rhombohedral Al4C3 [R-3m] | DFT (PBEsol) | hole effective mass (harmonic mean over directions) 0.710 m₀
Ge3N4 [Fd-3m], on the lattice of Si3N4 | GLLB-SC | hole effective mass (harmonic mean over directions) 0.887 m₀
1T-HfS2 [P-3m1], +2% uniaxial strain along [1-100] | PBE+D3(BJ) | hole effective mass (harmonic mean over directions) 0.666 m₀ | total energy per atom referenced to zero strain 3.622 meV/atom | uniaxial stress (tension positive) 2.665 GPa
Cd2Zn6S7Se [Cm], +0.75% biaxial strain in the (010) plane | DFT (PBEsol) | hole effective mass (harmonic mean over directions) 0.416 m₀ | total energy per atom referenced to zero strain 0.768 meV/atom | mean in-plane stress (negative in compression) 0.913 GPa
TaNbO5 [Pmm2], -1% biaxial strain in the (001) plane | DFT (PBE) | hole effective mass (harmonic mean over directions) 2.008 m₀ | total energy per atom referenced to zero strain 3.109 meV/atom | mean in-plane stress (negative in compression) -3.629 GPa
RbMg4YAs4 [P2/m] | LAK | hole effective mass (harmonic mean over directions) 0.292 m₀
SnSi3O8 [C2/m], +1% biaxial strain in the (100) plane | GLLB-SC | hole effective mass (harmonic mean over directions) 1.575 m₀
Y2SiWO8 [I-4], +1.5% uniaxial strain along [001] | DFT (PBEsol) (remark: doubtful) | hole effective mass (harmonic mean over directions) 1.971 m₀
cerussite (PbCO3) [Pnma] | DFT-LDA (remark: doubtful) | hole effective mass (harmonic mean over directions) 1.696 m₀
NaBiCl4, freestanding sheet | r2SCAN meta-GGA | hole effective mass (harmonic mean over directions) 2.309 m₀
SnSiO4 [F-43m] | LAK (remark: doubtful) | hole effective mass (harmonic mean over directions) 2.622 m₀
Ni2GeO4 [Fd-3m], +0.75% biaxial strain in the (001) plane | mBJ | hole effective mass (harmonic mean over directions) 1.918 m₀ | highest spin moment of any atom 1.781 μB; vs measured: unstrained Ni2GeO4 (spinel, Fd-3m): ordered moment 2.2 μB (for Ni, neutron diffraction)